First-principles data

Calculations on the (010) surface of Cd5HgS6 (Cm) (6.3 Å film) with DFT-r2SCAN yield a surface energy of 0.48 J/m². Calculations on monoclinic ordered Sn0.5Ge0.5Te0.5Se0.5 (#8) with B3LYP yield a theoretical band gap of 1.08 eV. With DFT-PBE, we obtain for the (100) surface of Ti4CN (C2/m) (13.4 Å film) a surface energy of 1.96 J/m². With DFT-PBEsol, we obtain for the neutral C self-interstitial (C_{i}) in tetragonal LaC2 (24-atom cell) a density of states within about 0.4 eV of the Fermi level of 0.338 states/eV per atom. Calculations on Cd3Ag5Zn8 (Pm-3m) with DFT-PBEsol (remark: doubtful: the cell and its end members may not have kept one structure) yield an energy of mixing from AgZn and CdZn in the Pm-3m structure of -11.90 meV/atom. With DFT-PBE, we obtain for monoclinic Ga6P3Sb2As(100) surface (#5) (18.4 Å film) an electron affinity of 4.14 eV. With PBE+D3(BJ), we obtain for an isolated sheet of tetragonal tin zinc oxide (Sn3ZnO4) (#107) (2 layers) (remark: doubtful) an electron affinity of 3.45 eV. Calculations on a substitutional As impurity at the S site (AsS) in a sheet of TiSSe (1 in 12) with DFT-PBEsol yield a lattice constant a of 3.414 Å, a height between the outermost atoms of 3.177 Å, a mean distance from the doped site to its 3 nearest neighbours of 2.493 Å and a change in area per atom of -0.020 %. With PBE+D3(BJ), we obtain for an isolated sheet of monoclinic titanium tin sulfide (TiSnS4) (#10) (1 layer) an ionization potential of 6.32 eV. With DFT-PBE, we obtain for the (10-10) surface plane of rhombohedral titanium vanadium carbide (TiVC2) (#166) (5.2 Å film) a work function of 4.08 eV. Calculations on sulvanite Cu3VS4 with LAK yield a mean electron effective mass of 2.04 electron masses. With DFT-PBE, we obtain for the (100) surface of MnFe6 (C2/m) (4.4 Å film) a theoretical band gap of 0.00 eV. Calculations on monoclinic Mg2Ge3O8(100) surface (#12) (9.7 Å film) with DFT-r2SCAN yield an ionization potential of 5.64 eV. Calculations on orthorhombic PtSi(010) surface (#62) (5.4 Å film) with DFT (LDA) yield a work function of 5.05 eV. Experiment gives PtSi (Pnma) a work function of 5.4 eV (approximate mid-value of reported values). Calculations on a neutral Ti vacancy in TiSi (Cmmm) (32-atom cell) with DFT-PBE yield a mean outward shift of the defect site's first shell of neighbours of -0.061 Å and a largest shift of a host atom of 0.144 Å. With DFT-HSE06, we obtain for a substitutional Ge impurity at the P site (GeP) in trigonal Al2NP (#156) (1 in 9) a theoretical gap between filled and empty levels of 0.000 eV. With DFT-PBE, we obtain for tetragonal ordered W0.5Mo0.5O3 (#99) a theoretical gap between filled and empty levels of 0.162 eV. With DFT-PBEsol, we obtain for rock salt LiI(001) surface (8.9 Å film) a surface energy of 0.13 J/m². Calculations on orthorhombic ordered Cd0.2Hg0.8Se0.8Te0.2 (#44) with PET-MAD-S 1.6+D3(BJ) (machine-learned potential) yield a shear modulus (Hill average) of 12.56 GPa and a Young's modulus (Hill average) of 34.59 GPa. Calculations on orthorhombic tantalum tungsten molybdenum phosphide (TaWMo2P4) (#25) (under -0.8% of biaxial strain in the (001) plane (on the ordered crystal's own axes)) with PW91 yield a density of states within about 0.4 eV of the Fermi level of 0.381 states/eV per atom. With DFT-PBE, we obtain for rhombohedral HfZrCN(11-20) surface (#160) (6.5 Å film) (remark: doubtful) a density of states within about 0.2 eV of the Fermi level of 0.468 states/eV per atom. Calculations on an isolated sheet of monoclinic ordered WS0.5Se1.5 (#10) (1 layer) with HSE06@PBE (remark: doubtful) yield an ionization potential of 5.22 eV. Calculations on rock salt SrS(110) surface (#225) (10.7 Å film) with DFT-PBE yield a mean distance to the nearest neighbour of 2.945 Å, a distance between the film's outermost nuclei of 8.498 Å and a shortest distance between two atoms of 2.900 Å. Calculations on a substitutional Nb impurity at the W site (NbW) (next to 6 O) in hexagonal WOSe (#187) (25% Nb) with rev-vdW-DF2 yield a lattice constant a of 3.067 Å, a lattice constant c of 11.63 Å, a mean distance from the doped site to its 6 nearest neighbours of 2.123 Å and a change in volume per atom of 0.524 %.